Simulation summary

ordered LiTa0.5Nb0.5O3 [R3, No. 146] was studied in GGA-PBEsol, where its energy of mixing from LiNbO3 and LiTaO3 in the R3c structure equals 1.792 meV/atom.